Simulation summary

- AgAlO$_2$ in I-42d: HSE06 calculated direct gap E$_g$^dir 2.64 eV, calculated band gap in the presence of spin-orbit coupling 2.28 eV [lab value: AgAlO2 (orthorhombic β, Pna21): band gap 2.95 eV]
- Ir$_2$WO$_6$ in P4$_2$/mnm: HSEsol calculated direct gap E$_g$^dir 0.66 eV, calculated band gap in the presence of spin-orbit coupling 0.45 eV, calculated density 11.52 g/cm^3, E$_{compound}$ − E$_{competing}$ phases 72 meV/atom
- InAlSnO5 in P63mc: r2SCAN+rVV10 calculated direct gap E$_g$^dir 2.34 eV
- Gd$_3$In$_5$O$_{12}$ in P31m: HSE06 calculated direct gap E$_g$^dir 2.80 eV
- LuB$_3$O$_6$ in Pca2$_1$: HSE06 calculated direct gap E$_g$^dir 7.42 eV
- Hf$_2$NbO$_6$ in P2$_1$/c: HSE06 calculated direct gap E$_g$^dir 1.71 eV, calculated density 8.69 g/cm^3
- BaLa$_2$Ga$_2$As$_4$ in P-1: r2SCAN calculated direct gap E$_g$^dir 0.54 eV
- W$_3$O$_4$Se$_2$ in P6$_3$/m: r2SCAN+rVV10 calculated direct gap E$_g$^dir 1.45 eV
- BiSbSe$_4$ in P1: r2SCAN+rVV10 calculated direct gap E$_g$^dir 0.39 eV
- NaLi3Fe4Mo4O20 in Cm: r2SCAN+U calculated direct gap E$_g$^dir 2.41 eV
- Cs$_2$AgSb in Cmcm: HSE06 calculated direct gap E$_g$^dir 1.79 eV
- C$_{28}$H$_2$O$_{10}$N$_{28}$S$_4$ in C2/m: HSE06+D3 calculated direct gap E$_g$^dir 3.28 eV, calculated density 1.82 g/cm^3, E$_{compound}$ − E$_{competing}$ phases 475 meV/atom